Li1 P1 Sr1 (space group #194) by r2SCAN meta-GGA => volume 22.2 Å³ per atom
Rb2 S2 Se2 Sr1 Zn2 (space group #8) by r2SCAN meta-GGA (remark: doubtful) => hole mass (harmonic mean over directions) 0.946 m_e